Simulation summary

| compound | symmetry | system | method | remark | result | observed |
|---|---|---|---|---|---|---|
| rhombohedral Al$_2$In$_3$N$_2$Sb$_3$ | R3m | - | DFT-r2SCAN | - | theoretical electronic band gap 0.00 eV | - |
| 1T-NbSe$_2$ | P-3m1 | [11-20] axis strained uniaxially by -2.4% | N12-SX | - | theoretical electronic band gap 0.00 eV | unstrained NbSe2 (P63/mmc): band gap = 0 eV (a metal, no gap) |
| tetragonal ordered InP$_{0.25}$As$_{0.5}$Sb$_{0.25}$ | P-4m2 | - | TM | - | theoretical electronic band gap 0.00 eV | - |
| monoclinic ordered In$_{0.4}$Ga$_{0.6}$P$_{0.8}$As$_{0.2}$ | Cm | - | DFT-PBEsol | - | reciprocal of the direction-averaged inverse hole effective mass 0.149 m₀ | - |
| rhombohedral In$_4$NiGdGe$_2$ | R-3m | - | MACE-MPA-0 (machine-learned potential) | - | shear modulus (VRH average) 30.24 GPa; E$_{VRH}$ 78.08 GPa; elastic constant C$_{11}$ 108.4 GPa; elastic constant C$_{12}$ 44.31 GPa; elastic constant C$_{13}$ 42.10 GPa; elastic constant C$_{33}$ 88.93 GPa | - |
| rhombohedral Ga$_5$In$_2$P$_7$ | R3m | [0001] axis strained uniaxially by +3% | DFT-r2SCAN | - | reciprocal of the direction-averaged inverse hole effective mass 0.307 m₀; total energy per atom referenced to zero strain 9.083 meV per atom; uniaxial stress σ (positive in tension) 4.537 GPa | - |
| cubic CaBa$_2$SeO$_6$ | Fm-3m | - | DFT-PBEsol | - | bulk modulus B$_0$ 123 GPa | - |
| LiScPdGe | P-43m | - | mBEEF | doubtful: it includes the strain energy of another functional's geometry | formation energy from the elements -0.61 eV atom⁻¹ | - |
| rhombohedral PtV$_3$TiZr | R3m | - | HSE03 | - | DOS near E$_F$ (about ±0.2 eV) 0.681 states/eV per atom | - |
| Sc2Ti6AsP3 | Amm2 | - | PBEsol+DMFT | - | theoretical electronic band gap 0.00 eV | - |
| TiNb4Mo | F-43m | on the lattice of TiV4Mo | DFT-r2SCAN | - | bulk modulus B$_0$ 382 GPa | - |
| Pd3Bi2Se2 | C2/m | - | DFT-PBEsol | - | DOS near E$_F$ (about ±0.4 eV) 0.341 states/eV per atom | - |